Simulation summary

crystal & space group & system & theory & remark & result \\
\hline
ordered Ga$_{0.5}$In$_{0.5}$SbTe$_3$ & #44 & - & HISS & - & calculated E$_{gap}$ 0.00 eV \\
NaIF6 & R-3 & - & r2SCAN+D3(BJ)-ATM & doubtful & conduction-band effective mass 2.51 m_0 \\
ZnSnSb$_2$ (zinc tin antimonide) & #122 & +1.2% biaxial strain in the (001) plane & r²SCAN & - & strain perpendicular to the (001) plane -1.157 % \\
SrZrO3 & Pnma & +6.75% shear strain between [010] and [100] & HSE06 & - & calculated E$_{gap}$ 5.11 eV \\
Pb$_2$TiF$_8$ & #12 & on the lattice of Sn2TiF8 & HSE06+BSE & - & binding energy of the first direct exciton 1.065 eV; lowest dipole-allowed exciton energy 3.234 eV; RI at 589 nm (incl. excitons) 1.895 \\
Cd$_2$Sn$_2$As$_2$BiSb & #5 & +2.4% uniaxial strain along [100] & SevenNet-l3i5+D3(BJ) (machine-learned potential) & without LO-TO splitting & highest-frequency Γ mode without LO–TO splitting 195 1/cm \\
Rb$_2$PdH$_6$ & #225 & -1.6% uniaxial strain along [110] & PBEsol+DMFT & - & largest persistent d-electron local moment in the paramagnet 0.000 μ_B; highest instantaneous on-site magnetic moment of the d electrons 0.836 μ_B \\
PtRh & #59 & - & r2SCAN+SOC & - & average volume per atom 14.5 Å³/atom \\
NaAcSbH & P-6m2 & - & HSE06 & - & lowest ω$_{opt}$(Γ) (< 0 if imaginary) 69.29 1/cm \\
ReRh2 & Immm & - & MACE-MPA-0 (machine-learned potential) & - & enthalpy of formation -0.11 eV per atom \\
Zn$_3$STe$_2$ & #36 & - & PET-OMAD-S (machine-learned potential) & - & Hill shear modulus 26.03 GPa; Young's modulus E in the Hill approximation 67.57 GPa; ν$_H$ 0.298; polycrystalline longitudinal sound velocity 4.088 km/s; S-wave velocity of the polycrystalline material 2.192 km/s; Debye temperature from elastic wave velocities 250.3 K \\
ordered In$_{0.6}$Ga$_{0.4}$P$_{0.4}$Sb$_{0.6}$ & #5 & +1.6% biaxial strain in the (010) plane & r²SCAN & - & lowest ω$_{opt}$(Γ) (< 0 if imaginary) 61.96 1/cm \\